Calculated properties

With r2SCAN, we obtain for Cu2MgHfO4 in Pnnm a net magnetization of 0.00 μB/atom.

With r2SCAN, we obtain for the (20-1) surface of Zn2Be3Si5N10 in Pc a surface formation energy of 2.33 J/m².

With the study of doping limits (r2SCAN+rVV10, against HSE06's band edges), we obtain for B7C2N7 in Cm a p-type doping limit above the VBM of -1.09 eV, an n-type pinning energy below the CBM of -0.46 eV and a larger of the doping-limit offsets EC − E_lim(n) and E_lim(p) − EV of -0.46 eV.

Calculations on perovskite GdScO3 with BEEF-vdW yield a formation energy of -3.55 eV per atom.

Calculations on trigonal NaLa2Th2B in P-3m1 with r2SCAN yield a crystal density of 6.76 g cm⁻³, a ΔE vs. competing phases of 156 meV/atom, a cohesive energy of the solid of 4.48 eV per atom and a density of states at the Fermi level of 0.81 per eV per atom.

Calculations on MnRhTe4 in P2/c with r2SCAN yield a formation energy of -0.35 eV per atom.

With r2SCAN+rVV10, we obtain for tetragonal NaTlF4 in P4/mmm a bulk modulus B0 of 81 GPa.

Calculations on an As substitutional on Se in trigonal Y2O2Se in P-3m1 with the study of a defect (r2SCAN, against HSE06's band edges, with one trapped carrier's self-interaction removed) yield a defect formation energy E_f (EF at midgap, most favorable chemical potentials) of 0.55 eV.

With HSE06, we obtain for cubic Ca15PbO16 in Im-3m a net magnetization of 0.00 μB/atom.

With r2SCAN, we obtain for rhombohedral Y14H3O14F11 in R3 a crystal density of 5.09 g cm⁻³, a ΔE vs. competing phases of 7 meV/atom and a cohesive energy of the solid of 6.54 eV per atom.

Calculations on CsNa2BO3 in Pmmn with r2SCAN yield a bulk modulus B0 of 22 GPa.

Calculations on orthorhombic Zr16TlPbC8Te6 in Amm2 with r2SCAN yield an elastic shear modulus of 87 GPa and a tensile modulus of 214 GPa.